Simulation summary

compound; space group; case; theory; remark; result
CoNiCu; No. 99; -; MACE-MPA-0 (machine-learned potential); -; mean atomic volume 11.3 Å^3/atom
HfZr₃STe₇; No. 156; -; r2SCAN+D3(BJ); -; DOS within ~0.4 eV of EF 0.235 states/eV per atom
β-silver gallium oxide; -; (100) surface, film thickness 10.9 Å; LDA; -; ionization potential (IP) 5.88 eV
Pr₂Ni₂O₃N; No. 69; -; HSE06; doubtful; theoretical electronic band gap 0.00 eV
dihafnium silicide; No. 140; -; HSEsol; -; DOS within ~0.4 eV of EF 0.296 states/eV per atom
SrCaPt₂Al₆; No. 38; -; PBEsol; -; "DOS within ~0.4 eV of EF 0.455 states/eV per atom; G_VRH 35.20 GPa; VRH Young's modulus 92.43 GPa; largest normal-mode wavenumber at the simulation cell's Brillouin-zone center 347.2 cm^-1; ΔE_mix vs. I4mm SrPtAl₃ and I4mm CaPtAl₃ 2.125 meV per atom; νH 0.313"
avogadrite (KBF4); Pnma; (100) surface, 13.0 Å film; r²SCAN; doubtful; theoretical minimum vertical band gap 8.195 eV
Sc₃IrGa₃; No. 12; Hg_Ga (next to 1 Ga and 3 Ir), 1/18 substitution; r2SCAN+SOC; -; DOS within ~0.4 eV of EF 0.613 states/eV per atom
KSrRhH₆; No. 216; Pt_Rh, 1/8 substitution; WC; doubtful: the moment doesn't fit the electron count, so bands are partly filled on this k-mesh; "total magnetization of the cell 0.670 μ_B; highest spin magnetic moment among all atomic sites 0.052 μ_B"
SrMgAu₂Ga₂; No. 164; (101̄0) surface, film thickness 11.6 Å; r2SCAN+SOC; doubtful; DOS within ~0.2 eV of EF 0.469 states/eV per atom
TiSi₃O₈; No. 71; -; GW (G₀W₀@HSE06); -; theoretical electronic band gap 4.53 eV
Zr₆AuGa; No. 200; v_Ga⁰, relative to the pure elements, supercell of 32 atoms; HSE06; doubtful: it includes the strain energy of another functional's geometry; defect formation enthalpy ΔHf 4.41 eV
In₃Ga₂As₄Sb; No. 160; (112̄0) surface, film thickness 4.2 Å; r2SCAN+rVV10; -; EA 3.66 eV
Lu₂TaNbO₈; No. 3; v_Lu⁰ (site 2 of 2), relative to the pure elements, supercell of 24 atoms; BEEF-vdW; doubtful: it includes the strain energy of another functional's geometry; defect formation enthalpy ΔHf 14.03 eV
Ca₂Au₂PSb; No. 156; (112̄0) surface, film thickness 6.7 Å; HSE12s; -; theoretical electronic band gap 1.59 eV
KMgTlSiTe₄; No. 23; Ag_Mg, 1/4 substitution; B1WC; -; "theoretical maximum gap around the Fermi energy 1.496 eV; total magnetization of the cell 1 μ_B; highest spin magnetic moment among all atomic sites 0.127 μ_B"
Ca₈As₅Se; No. 82; Asᵢ⁰, relative to the pure elements, supercell of 28 atoms; r2SCAN+SOC; doubtful: it includes the strain energy of another functional's geometry; defect formation enthalpy ΔHf 0.96 eV
TaW₂Mo; No. 216; (110) surface, film thickness 4.5 Å; HISS+SOC; doubtful: it includes the strain energy of another functional's geometry; specific surface energy 3.57 J m⁻²
InAl₃P₃As; No. 8; (010) surface, film thickness 4.0 Å; r²SCAN; -; specific surface energy 0.72 J m⁻²
Ga₈As₅Sb₃; No. 25; As_Ga⁰ (site 1 of 6), relative to the pure elements, supercell of 32 atoms; PET-OMat-S (machine-learned potential); -; defect formation enthalpy ΔHf 1.42 eV
Cd3S2Te; P63mc; -; HSE06; -; theoretical electronic band gap 0.82 eV
SrScPt2Zn; I-4m2; (100) surface, 10.4 Å film; r²SCAN; -; specific surface energy 1.11 J m⁻²
Ga₄SeS₃; No. 12; atomically thin sheet, 1 monolayer; rVV10; -; EA 4.31 eV
Co₂Pt; No. 12; (100) surface, film thickness 7.7 Å; r²SCAN; -; workfunction 4.72 eV
LaCoC₂; No. 9; (010) surface, film thickness 5.4 Å; r2SCAN+rVV10; -; ionization potential (IP) 2.92 eV
Ti4CoAl3; Cm; (010) surface, 7.5 Å film; r²SCAN; -; "avg. NN distance rNN 2.531 angstrom; slab thickness d between the centres of the outermost atoms 6.311 angstrom; shortest interatomic distance d_min 2.281 angstrom"
Sn₂SO₃; No. 166; -; HSE06; -; ΔEf -1.22 eV atom⁻¹
Pb₂Sn₄S₃Se₃; No. 10; (110) surface, film thickness 7.2 Å; r²SCAN; -; ionization potential (IP) 4.99 eV
CaIrPtSi₂; No. 67; Ag_Ir, 1/6 substitution; PBEsol; -; DOS within ~0.4 eV of EF 0.365 states/eV per atom
CaAuSb; P63mc; -; PET-MAD-S 1.6 (machine-learned potential); without LO-TO splitting; highest Γ-point phonon frequency 201 cm^-1
Mg3Ga; Cmcm; -; PET-OMat-S (machine-learned potential); -; mean atomic volume 21.1 Å^3/atom
Ca₂PdAu; No. 11; (010) surface, film thickness 6.7 Å; PBEsol; -; DOS within ~0.2 eV of EF 0.578 states/eV per atom